DFT results

| Compound | Theory | Remark | n-type Schottky barrier [eV] | p-type Schottky barrier [eV] |
|---|---|---|---|---|
| LaSe (100) on a CaHI (001) substrate | r2SCAN+rVV10 with HSE06 band edges | this method failed a lab check: a barrier's change between two metals on one substrate | 0.130 | 3.78 |
| Pb (110) on a TeO₃ (011̄2) substrate | r2SCAN+rVV10 with HSE06 band edges | this method failed a lab check: a barrier's change between two metals on one substrate | 0.0285 | 3.12 |
| ScPt₃ (111) on an AlAsO₄ (0001) substrate | r2SCAN+rVV10 with HSE06 band edges | this method failed a lab check: a barrier's change between two metals on one substrate | 1.74 | 4.50 |
| Rh/Cd₂SeTe (001) contact | r2SCAN with HSE06 band edges | this method failed a lab check: a barrier's change between two contacts on one III–V crystal; this method failed a lab check: a barrier's change between two nitrides or other such compounds on Si or Ge | 0.222 | 0.874 |
| Nb₂AlC (0001) on a KZnF₃ (110) substrate, fit 2 | r2SCAN+rVV10 with HSE06 band edges | this method failed a lab check: a barrier's change between two metals on one substrate | 2.07 | 4.30 |
| NdGa₂ (101̄1) on a PdS₂ (001) substrate | r2SCAN+rVV10 with HSE06 band edges | this method failed a lab check: a barrier's change between two metals on one substrate; 4f levels left out | 0.431 | 0.475 |
| TaB₂ (101̄1) on a B₂O₃ (011̄1) substrate | r2SCAN+rVV10 with HSE06 band edges | this method failed a lab check: a barrier's change between two metals on one substrate | 3.10 | 5.42 |
| CoSi (110) on an As₂Se₃ (010) substrate | r2SCAN+rVV10 with HSE06 band edges | this method failed a lab check: a barrier's change between two metals on one substrate | 1.56 | 0.406 |
| TaB₂ (0001) on a LaGaO₃ (110) substrate | r2SCAN+rVV10 with HSE06 band edges | this method failed a lab check: a barrier's change between two metals on one substrate | 1.93 | 3.58 |
| Sc (0001)/1L WS₂ junction | r2SCAN+rVV10 with HSE06 band edges | this method failed a lab check: a barrier's change between two contacts, against spectra | 0.676 | 1.39 |
| PtGe₂ (110) on an Ag₂SO₄ (011) substrate | r2SCAN+rVV10 with HSE06 band edges | this method failed a lab check: a barrier's change between two metals on one substrate | 1.03 | 2.13 |
| Nb₂AlC (0001) on a SiSe₂ (100) substrate | r2SCAN+rVV10 with HSE06 band edges | this method failed a lab check: a barrier's change between two metals on one substrate | 1.40 | 1.25 |